Relaxed structures from a DFT study of the recoil ejection of Al from the surface of bare α-Al2O3(0001)

They can include metastable forms, forms that only their symmetry keeps from distorting, and reference structures, such as a clean host or a free molecule. Many lattices were held, and may come from another functional. Learned potentials proposed many of the starting structures, and made any amorphous part.

A slab (56 Al and 84 O atoms), relaxed in PBEsol with the first 35 atoms held:
140
Lattice="12.5758 0 0 -6.2879 10.891 0 0 0 20.8" pbc="T T F"
Al 0.001 0 2
Al 8.085 1.556 2
Al 3.594 3.112 2
Al -0.897 4.668 2
Al 7.187 6.224 2
Al 2.696 7.78 2
Al -1.796 9.335 2
O 11.002 0.59 2.137
O 1.299 1.069 2.137
O 3.871 1.453 2.137
O 6.511 2.146 2.137
O 9.383 2.625 2.137
O -0.621 3.009 2.137
O 2.019 3.702 2.137
O 4.892 4.181 2.137
O 7.464 4.565 2.137
O -2.472 5.258 2.137
O 0.401 5.737 2.137
O 2.972 6.121 2.137
O 5.612 6.814 2.137
O -4.091 7.293 2.137
O -1.519 7.677 2.137
O 1.121 8.369 2.137
O 3.994 8.848 2.137
O 6.565 9.233 2.137
O -3.37 9.925 2.137
O -0.498 10.404 2.137
O 2.074 10.789 2.137
Al 5.39 1.038 3.002
Al 0.899 2.594 3.002
Al 8.984 4.149 3.002
Al 4.492 5.705 3.002
Al 0.001 7.261 3.002
Al -4.491 8.817 3.002
Al 3.594 10.373 3.002
Al 2.696 0.519 3.296
Al 10.78 2.075 3.296
Al 6.289 3.631 3.296
Al 1.797 5.187 3.296
Al -2.694 6.743 3.296
Al 5.391 8.298 3.297
Al 0.899 9.854 3.296
O 4.275 0.063 4.292
O 6.792 0.558 4.292
O 9.596 0.935 4.293
O -0.216 1.619 4.293
O 2.301 2.114 4.293
O 5.104 2.491 4.293
O 7.868 3.175 4.292
O 10.385 3.671 4.293
O 0.613 4.047 4.293
O 3.377 4.731 4.292
O 5.894 5.226 4.293
O 8.698 5.603 4.292
O -1.115 6.287 4.293
O 1.403 6.782 4.293
O 4.206 7.158 4.292
O 6.97 7.843 4.293
O -3.088 8.338 4.293
O -0.285 8.714 4.293
O 2.478 9.398 4.293
O 4.996 9.894 4.293
O -4.776 10.27 4.293
Al 0.001 0 5.192
Al 8.085 1.556 5.192
Al 3.594 3.112 5.192
Al -0.897 4.668 5.192
Al 7.187 6.224 5.191
Al 2.696 7.779 5.191
Al -1.795 9.335 5.191
Al 5.39 1.038 5.595
Al 0.899 2.594 5.596
Al 8.983 4.149 5.595
Al 4.493 5.705 5.595
Al 0.001 7.261 5.595
Al -4.49 8.817 5.596
Al 3.594 10.372 5.596
O 8.375 0.102 6.498
O 11.173 0.477 6.498
O 1.115 0.978 6.498
O 3.883 1.658 6.498
O 6.682 2.033 6.497
O 9.2 2.534 6.498
O -0.608 3.214 6.498
O 2.19 3.589 6.498
O 4.708 4.09 6.497
O 7.476 4.77 6.497
O -2.301 5.144 6.498
O 0.217 5.645 6.497
O 2.985 6.326 6.497
O 5.783 6.701 6.498
O 8.302 7.201 6.498
O -1.506 7.882 6.497
O 1.292 8.256 6.497
O 3.81 8.757 6.498
O 6.578 9.438 6.498
O -3.199 9.812 6.498
O -0.681 10.313 6.497
Al 2.695 0.519 7.503
Al 10.78 2.075 7.503
Al 6.289 3.631 7.502
Al 1.797 5.187 7.503
Al -2.694 6.743 7.502
Al 5.391 8.299 7.503
Al 0.899 9.854 7.502
Al 0.001 0 7.784
Al 8.086 1.556 7.784
Al 3.594 3.112 7.784
Al -0.897 4.668 7.784
Al 7.187 6.224 7.784
Al 2.696 7.78 7.783
Al -1.796 9.336 7.783
O 6.974 0.442 8.656
O 9.607 1.151 8.657
O -0.407 1.521 8.656
O 2.482 1.998 8.656
O 5.115 2.706 8.656
O 7.676 3.077 8.656
O -2.009 3.554 8.656
O 0.624 4.263 8.656
O 3.185 4.632 8.656
O 6.075 5.11 8.656
O 8.708 5.819 8.656
O -1.306 6.188 8.656
O 1.584 6.665 8.656
O 4.217 7.374 8.656
O 6.778 7.744 8.656
O -2.907 8.221 8.656
O -0.275 8.93 8.656
O 2.286 9.3 8.656
O 5.176 9.778 8.656
O -4.766 10.485 8.656
O -2.205 10.856 8.656
Al 5.391 1.038 8.755
Al 0.9 2.594 8.757
Al 8.984 4.15 8.755
Al 4.492 5.706 8.755
Al 0.001 7.261 8.755
Al -4.49 8.816 8.757
Al 3.593 10.373 8.758

A slab (56 Al and 84 O atoms), relaxed in RPBE with the first 35 atoms held:
140
Lattice="12.5758 0 0 -6.2879 10.891 0 0 0 20.8" pbc="T T F"
Al 0.001 0 2
Al 8.085 1.556 2
Al 3.594 3.112 2
Al -0.897 4.668 2
Al 7.187 6.224 2
Al 2.696 7.78 2
Al -1.796 9.335 2
O 11.002 0.59 2.137
O 1.299 1.069 2.137
O 3.871 1.453 2.137
O 6.511 2.146 2.137
O 9.383 2.625 2.137
O -0.621 3.009 2.137
O 2.019 3.702 2.137
O 4.892 4.181 2.137
O 7.464 4.565 2.137
O -2.472 5.258 2.137
O 0.401 5.737 2.137
O 2.972 6.121 2.137
O 5.612 6.814 2.137
O -4.091 7.293 2.137
O -1.519 7.677 2.137
O 1.121 8.369 2.137
O 3.994 8.848 2.137
O 6.565 9.233 2.137
O -3.37 9.925 2.137
O -0.498 10.404 2.137
O 2.074 10.789 2.137
Al 5.39 1.038 3.002
Al 0.899 2.594 3.002
Al 8.984 4.149 3.002
Al 4.492 5.705 3.002
Al 0.001 7.261 3.002
Al -4.491 8.817 3.002
Al 3.594 10.373 3.002
Al 2.696 0.519 3.327
Al 10.78 2.075 3.327
Al 6.289 3.631 3.327
Al 1.797 5.187 3.327
Al -2.694 6.742 3.327
Al 5.39 8.298 3.327
Al 0.899 9.854 3.327
O 4.273 0.061 4.33
O 6.796 0.558 4.33
O 9.595 0.938 4.33
O -0.219 1.617 4.33
O 2.304 2.114 4.33
O 5.103 2.494 4.329
O 7.866 3.172 4.329
O 10.389 3.67 4.33
O 0.612 4.05 4.33
O 3.374 4.728 4.33
O 5.897 5.226 4.329
O 8.697 5.606 4.33
O -1.117 6.284 4.33
O 1.406 6.782 4.33
O 4.205 7.162 4.33
O 6.968 7.84 4.33
O -3.085 8.337 4.33
O -0.286 8.718 4.33
O 2.476 9.396 4.329
O 4.999 9.893 4.33
O -4.778 10.274 4.33
Al 0.001 0.001 5.248
Al 8.085 1.556 5.248
Al 3.594 3.112 5.248
Al -0.897 4.668 5.248
Al 7.187 6.224 5.248
Al 2.696 7.78 5.248
Al -1.796 9.335 5.248
Al 5.391 1.038 5.656
Al 0.9 2.594 5.656
Al 8.984 4.149 5.656
Al 4.492 5.705 5.656
Al 0.001 7.261 5.656
Al -4.491 8.817 5.656
Al 3.594 10.373 5.656
O 8.372 0.099 6.578
O 11.171 0.482 6.578
O 1.12 0.977 6.578
O 3.88 1.654 6.578
O 6.68 2.037 6.578
O 9.205 2.533 6.578
O -0.611 3.21 6.578
O 2.188 3.593 6.578
O 4.713 4.089 6.578
O 7.474 4.766 6.578
O -2.303 5.149 6.578
O 0.222 5.645 6.578
O 2.982 6.322 6.578
O 5.781 6.705 6.578
O 8.306 7.201 6.578
O -1.509 7.878 6.578
O 1.29 8.261 6.578
O 3.815 8.757 6.578
O 6.575 9.434 6.578
O -3.201 9.816 6.578
O -0.676 10.313 6.578
Al 2.696 0.519 7.605
Al 10.78 2.075 7.605
Al 6.289 3.631 7.604
Al 1.798 5.187 7.604
Al -2.694 6.743 7.604
Al 5.39 8.298 7.605
Al 0.899 9.854 7.604
Al 0.001 0 7.877
Al 8.085 1.557 7.875
Al 3.594 3.112 7.875
Al -0.897 4.668 7.875
Al 7.187 6.224 7.875
Al 2.695 7.78 7.875
Al -1.795 9.336 7.875
O 6.976 0.447 8.786
O 9.601 1.151 8.787
O -0.405 1.517 8.786
O 2.485 2.002 8.786
O 5.11 2.706 8.785
O 7.679 3.072 8.785
O -2.007 3.558 8.786
O 0.618 4.263 8.786
O 3.188 4.628 8.786
O 6.078 5.114 8.785
O 8.703 5.818 8.786
O -1.304 6.184 8.786
O 1.586 6.67 8.786
O 4.211 7.374 8.786
O 6.78 7.739 8.786
O -2.904 8.226 8.786
O -0.28 8.93 8.786
O 2.289 9.295 8.786
O 5.178 9.782 8.786
O -4.771 10.485 8.786
O -2.202 10.851 8.786
Al 5.391 1.038 8.93
Al 0.9 2.595 8.929
Al 8.984 4.15 8.93
Al 4.492 5.705 8.93
Al 0.001 7.261 8.93
Al -4.49 8.816 8.93
Al 3.592 10.373 8.931
